{"formula": "clean a-Al2O3", "case": "reaction Al* + TaCl5(g) → [1 Ta in Al's place, with 2 Cl adsorbed]* + AlCl3(g) at a top Al atom (originally bonded to 3 O), 1.11 nm² surface cell", "xc": "HSE06-D3(BJ)//r2SCAN+rVV10", "remark": "not checked against measurements; one patch of a glass that a learned potential made", "reaction energy ΔE of the surface conversion [eV]": -1.85}
{"formula": "the reaction RuCl2(CO)* → RuCl2* + CO* on Ru(0001)", "xc": "r2SCAN+rVV10//rev-vdW-DF2", "remark": "the same calculation in rev-vdW-DF2 missed its lab check", "activation energy from the adsorbed reactant [eV]": 0.12}
{"formula": "4H-carborundum", "sg": "P63mc, hexagonal", "case": "N interstitial neighboring a N interstitial, 4H polytype, charge +1, spin 1/2, about C1 symmetry, nucleus: Si with 4 C at 1.85 to 1.90 Å, 2.77 Å from the atom with the most spin", "xc": "PBEsol on HSE06 geometries", "remark": "this charge is never the stable one", "Voronoi spin population of the atom [electrons]": 0.059}
{"formula": "the product complex of the gas-phase ligand exchange SiHCl3 + Al(N(CH3)2)3 → SiHCl2N(CH3)2 + Al(N(CH3)2)2Cl", "case": "singlet", "xc": "r2SCAN-D4//ωB97X-D3(BJ)", "remark": "not checked against measurements", "enthalpy relative to the separated reactants at 298 K [kJ/mol]": -160.1}
{"formula": "Ca-Zr co-doped wurtzite AlN with 25% Ca and 25% Zr on the cation sites", "case": "zero external stress, random alloy modelled by one Al24Ca12Zr12N48 SQS, no domain walls", "xc": "r2SCAN+rVV10", "remark": "this method missed its lab check", "d33 [pm/V]": 39.7, "d31 [pm/V]": -13.2, "d15 [pm/V]": -3.9, "d33,f (clamped film, along c) [pm/V]": 20.49}
{"formula": "PtScSi", "sg": "Pnma, orthorhombic", "case": "structure optimized with r2SCAN, axes chosen so that c > a > b", "xc": "LAK", "G/A (ballistic) across (111) [×10¹⁵ S/m²]": 0.496}
{"formula": "gaseous dicarbonyl(cyclopentadienyl)(ethyl)ruthenium (RuCpEt(CO)2)", "case": "C atom (bonded to H, 2 C and Ru; one of 5 alike), free gas-phase molecule", "xc": "r2SCAN ΔSCF on r2SCAN+rVV10 geometries", "remark": "its lab check passed, but lacked some of these elements", "C 1s core-electron binding energy (CEBE) relative to vacuum after calibration to a single measured line [eV]": 290.77, "C 1s CLS relative to C coordinated to 4 H in an isolated CH4 molecule [eV]": -0.07, "initial-state component of the C 1s binding energy shift with respect to C coordinated by 4 H atoms in gaseous CH4 [eV]": 1.66, "final-state term of ΔBE(C 1s) vs. gas-phase CH4 (reference C bonded to 4 H) [eV]": -1.73}
{"formula": "V_O + H near the interface of a-HfO2 on a-InGa3Zn2O8", "case": "at a depth of 2.5 Å in amorphous InGa3Zn2O8 from interface 1", "xc": "HISS", "remark": "one site in one model; shallow levels aren't counted; the passivant doesn't stay bonded at the defect; includes a wider rearrangement of the stack", "charge state stable throughout the band gap of amorphous InGa3Zn2O8 [e]": 3}
{"formula": "niobium metal (Nb)", "sg": "Im-3m, cubic", "case": "Si diffusing interstitially", "xc": "PBEsol on r2SCAN geometries", "remark": "not checked against measurements", "formation energy of the highest transition state for Si migration, referenced to bulk Si [eV]": 1.90}
{"formula": "gas-phase abstraction Si(CH3)3(N(CH3)2) + H → Si(CH3)3(N(CH2)(CH3)) + H2", "xc": "ωB97M-V//ωB97X-D3(BJ)", "Δ_rH(298 K) [kJ/mol]": -54.0, "free enthalpy of reaction Δ_rG at 100 °C and 1 bar [kJ/mol]": -63.9, "free enthalpy of reaction Δ_rG at 200 °C and 1 bar [kJ/mol]": -66.9, "free enthalpy of reaction Δ_rG at 300 °C and 1 bar [kJ/mol]": -70.0, "free enthalpy of reaction Δ_rG at 400 °C and 1 bar [kJ/mol]": -73.3}
{"formula": "aqueous wet-etch step in which two HF together break the Ti-O bond of the TiO2 model Ti(OH)3-OTi(OH)3", "case": "with 3 extra explicit solvent waters and 1 molar etchant (already assembled), an alternative to the lowest-lying pathway found, new ligand first attaches to the metal center", "xc": "PBE0-D3(BJ)/SMD//B3LYP-D4", "remark": "this method missed its lab check; the metal has fewer neighbors than in many solids, so may react far more easily than its film; the metal may hold too few waters; ωB97M-V's barriers on metals are below measured ones; forms with a further bridge, which can be much lower, were left out", "Gibbs energy of activation at 25 °C taken as the largest increase from the reactants or any preceding minimum [kJ/mol]": 40.8}
{"formula": "aqueous cleavage of the Si-O bond of SiF3-OSO2OH (a cluster model of SiO2 in sulfuric acid) by acid hydrolysis with H3O⁺", "case": "explicit solvation by 3 further H2O, 1 mol dm⁻³ etchant, by an associative mechanism", "xc": "PBE0-D3(BJ)/SMD//B3LYP-D4", "remark": "this method missed its lab check; a lower path may exist; probably too high, as the hydronium must stay beside the bond", "Gibbs energy of activation at 25 °C taken as the largest increase from the reactants or any preceding minimum [kJ/mol]": 31.3, "log₁₀(k_TST/s⁻¹) per bond (25 °C, [etchant] = 1 M)": 7.3}
{"formula": "O–Au pair (neutral atoms, isolated)", "case": "head-on impact, CM-frame energies, lowest electronic state obtained", "xc": "scalar-relativistic MP2", "remark": "not checked against measurements", "distance of closest approach at 1000 eV [angstrom]": 0.4941, "distance of closest approach at 3000 eV [angstrom]": 0.3338}
{"formula": "Cu substituting for Al at the Σ3 (112)[1-10] symmetric tilt grain boundary in L1_2 Al3Sc", "case": "area per solute atom of 1.64 nm²", "xc": "RPBE", "remark": "not checked against measurements; the cut leaves faces that lie above the crystal's plain ones", "solute-induced change in the work of separation per solute atom in the Rice-Wang model, lowest-energy site on either fracture surface (negative = embrittling) [eV]": -0.23}
{"formula": "Cu(111) (clean surface)", "case": "reaction Hf(NMe2)4 → Hf(NMe2)3* + NMe2* (Hf(NMe2)4 = tetrakis(dimethylamido)hafnium) at a full inhibitor layer of 3-hexyne (bound by hexyne → C6H9* + ½ H2; 2.7 per nm²), less one molecule per cell,, lateral cell area 1.48 nm², under 10 Pa of gas", "xc": "transition-state theory on rev-vdW-DF2//r2SCAN+rVV10", "remark": "not checked against measurements; an unconfirmed saddle; the inhibitors move aside, over an unknown barrier; with estimated vibrations", "log k (base 10, k in s⁻¹) for the surface reaction from the adsorbed state at 250 °C": -8.2}
{"formula": "a-MoO3 with 4.1 OH/nm² (Mo native oxide model)", "case": "reaction C6H6N* + H* → aniline at a full inhibitor layer of aniline (bound by aniline + OH* → C6H6N* + H2O; 2.7 per nm²), 1.46 nm² supercell", "xc": "transition-state theory on HSE06-D3(BJ)//r2SCAN+rVV10", "remark": "r2SCAN+rVV10 missed its lab check on layers' densities and losses; a structure isn't fully relaxed; from a constrained structure, not a true saddle; one patch of a glass that a learned potential made; the loss may only thin the layer; with estimated vibrations", "log10 of the net rate per site in s⁻¹ at 150 °C, ignoring competing reactions": 2.5, "log10 of the net rate per site in s⁻¹ at 250 °C, ignoring competing reactions": 4.6, "log10 of the net rate per site in s⁻¹ at 350 °C, ignoring competing reactions": 6.0, "log10 of the net rate per site in s⁻¹ at 450 °C, ignoring competing reactions": 7.1}
{"formula": "amorphous 1:3:2 indium-gallium-zinc oxide", "case": "O atom (bonded to 1 Ga and 2 Zn; 3.09 Å from the defect) at an O vacancy (charge 0; the missing O was bonded to 1 In, 1 Ga and 1 Zn; nearest metals Zn at 1.7 Å, In at 2.0 Å, Ga at 2.6 Å, Zn at 3.2 Å and Ga at 3.6 Å)", "xc": "DFT-r2SCAN", "remark": "such values missed their lab check; a learned potential made the glass", "¹⁷O quadrupole coupling C_Q (eQV_zz/h) [MHz]": 5.02, "EFG tensor asymmetry": 0.81}
{"formula": "Si3H8 on the Si-terminated (111) surface of NiSi2", "xc": "rev-vdW-DF2", "Si-H bond length of the adsorbed species [angstrom]": 1.50, "d_Si–Si of the adsorbed species [angstrom]": 2.35}
{"formula": "gaseous TiMeF⁺", "case": "doublet, cation of: fluoro(methyl)titanium", "xc": "ωB97X-D3(BJ)", "Hirshfeld partial charge on titanium [e]": 1.15, "Hirshfeld (stockholder) charge of the coordinated methyl group [e]": 0.02, "Hirshfeld partial charge on fluorine [e]": -0.18, "Hirshfeld spin population on the Ti atom": 1.02, "methyl Hirshfeld spin population": -0.02, "Hirshfeld spin population on the F atom": 0.00}
{"formula": "an As dangling bond (backed by one Al, one Ga and one In) with added OH near the interface of Al2O3 on As-terminated In0.5Ga0.5As(001)", "case": "0.8 Å into the In0.5Ga0.5As from interface 2, the lower As-terminated (001) face of In0.5Ga0.5As against Al2O3", "xc": "DFT-r2SCAN", "remark": "one site in one model; the passivant doesn't stay bonded at the defect; the defect moves or rebonds away from this site; this method missed its lab check", "bond length O-H (q = -1) [angstrom]": 0.961, "ω_e of the O-H stretch, charge state -1 [cm⁻¹]": 3786, "anharmonic O-H stretch wavenumber, charge state -1 [cm⁻¹]": 3596, "harmonic ω(O-D) at charge state -1 [cm⁻¹]": 2756, "anharmonic ν(O-D), q = -1 [cm⁻¹]": 2655}
{"formula": "single Cu atom inserted into an organosilicate glass network (SiCOH) with a 2:3 ratio of methyl groups to Si atoms", "case": "0 charge state, average over supercells", "xc": "DFT-r2SCAN", "remark": "not checked against measurements; the glass is a bond-switching model; charge or spin leaves the guest in some cells; a lower path may be missing", "barrier for 10 Å migration out of its deepest site [eV]": 1.20}
{"formula": "the transition state of the gas-phase addition MoOCl3 + H2 → MoH(OH)Cl3", "case": "doublet path", "xc": "ωB97X-D3(BJ)", "H···H distance (breaking bond) [angstrom]": 1.26, "Mayer bond order of the scissile H–H bond": 0.25, "forming Mo–H bond length [angstrom]": 1.80, "Mayer bond order (MBO) of the Mo–H bond being formed": 0.68, "forming H–O bond length [angstrom]": 1.16, "Mayer bond order (MBO) of the H–O bond being formed": 0.53}
{"formula": "the gas-phase reaction Si(CH3)3(N(CH3)2) + Si(NH2)4 → Si(CH3)3(NH2) + Si(NH2)3(N(CH3)2)", "case": "second reactant: a molecular model of an amino group; surface modeled: silicon nitride", "xc": "ωB97X-D3(BJ)", "S(products) − S(reactants) at 298 K and 1 bar [J/(mol K)]": 15.2, "ZPE contribution to the enthalpy of reaction [kJ/mol]": -1.3}
{"formula": "free-standing monolayer 1H-MoSe2 with two neighbouring empty Se columns", "case": "2D periodic supercell with 77 atoms", "xc": "r2SCAN+rVV10", "E_HOMO − E_vac [eV]": -5.41, "lowest unoccupied molecular orbital (LUMO) energy with respect to vacuum [eV]": -4.77}
{"formula": "amorphous In-Ga-Zn oxide (In:Ga:Zn = 1:1:4)", "case": "O atom (bonded to 1 In and 3 Zn at 1.93 to 2.16 Å), defect-free, quenched sample 2", "xc": "HSE06 on r2SCAN geometries", "remark": "such values missed their lab check; a learned potential made the glass", "¹⁷O quadrupole coupling C_Q (eQV_zz/h) [MHz]": -1.97}
{"formula": "polar orthorhombic (Pca21) HfO2 with Sr on 3.12% of the cation sites and compensating vacancies on 1.56% of the O sites", "case": "(001) film at -3% biaxial strain, one quasi-random Hf31SrO63 cell", "xc": "r2SCAN+rVV10", "mass density ρ [g/cm3]": 10.737, "effective polar optical phonon frequency [cm⁻¹]": 331}
{"formula": "parallel bilayer of WSi2N4 midway between AbBcBbA BcCaCcB and AbBcBbA CaAbAaC stacking", "case": "stacking listed bottom to top, anions in uppercase", "xc": "HSE06-D3(BJ) on r2SCAN+rVV10 geometries", "remark": "not checked against measurements; sensitive to the layer spacing, which this method didn't relax", "energy relative to AbBcBbA BcCaCcB stacking [meV per unit cell]": 17.88}
{"formula": "amorphous In-Ga-Zn oxide (In:Ga:Zn = 10:1:1)", "case": "In atom (neighbours O at 2.04, 2.17, 2.26, 2.28 and 2.29 Å; nearest metal In at 2.99 Å; 2.83 Å from the defect) at an O vacancy holding one H (charge 0; as H on metal; the missing O was bonded to 4 In; nearest metals In at 1.9 Å, In at 2.3 Å, Zn at 2.6 Å, In at 2.8 Å and In at 2.9 Å)", "xc": "LAK on r2SCAN geometries", "remark": "a learned potential made the glass; it may ionize in a larger cell; this form is never the stable one in HSE06", "s-like net spin within the atom's PAW radius [electrons]": 0.049, "atomic p spin population (PAW sphere) [electrons]": 0.040, "d contribution to the atomic spin moment inside the PAW sphere [electrons]": 0.010}
{"formula": "amorphous oxide of Ga and Zn in the atomic ratio 1:5", "case": "O atom (bonded to 1 Ga and 3 Zn at 1.88 to 2.11 Å), defect-free, melt-quenched sample 2", "xc": "r2SCAN with semicore states", "remark": "such values missed their lab check; a learned potential made the glass", "¹⁷O quadrupole coupling C_Q (eQV_zz/h) [MHz]": 2.33}
{"formula": "the reaction CHCHCO* → CHCHC* + O* on Rh(211)", "xc": "harmonic transition-state theory on optB88-vdW//rev-vdW-DF2", "remark": "the same calculation in rev-vdW-DF2 missed its lab check on barriers", "log10 k_fwd (s⁻¹) at 200 °C": 3.0, "log10 k_fwd (s⁻¹) at 300 °C": 4.7, "log10 k_fwd (s⁻¹) at 400 °C": 5.9, "log10 of the reverse rate constant in s⁻¹ at 300 °C, per site at unit coverages": 0.7}
{"formula": "2×1-reconstructed clean Si(001)", "case": "reaction SiH3CH3(g) → SiH2CH3* + H* (dissociative adsorption) at neighbouring atoms of two dimers in one row (bare Ge and bare Ge), 2.36 nm² surface cell", "xc": "r2SCAN+rVV10", "remark": "not checked against measurements; a state with two lone dangling bonds may have a lower, spin-polarized form", "energy of reaction, from isolated reactants to product [eV]": -1.65}
{"formula": "vanadium mononitride (VN)", "sg": "P-6m2, hexagonal", "case": "vacancy-mediated Ru diffusion, replacing nitrogen, with a nitrogen-site vacancy as its partner", "xc": "optB86b-vdW on r2SCAN geometries", "remark": "the same calculation in r2SCAN missed its lab check; an upper bound; a lower path may be missing", "Q at fixed vacancy concentration [eV]": 2.08}